Calculations on orthorhombic TaNb3C2 (Pmn21) with DFT-LDA yield a DOS within ~0.4 eV of E_F of 0.433 states/eV per atom.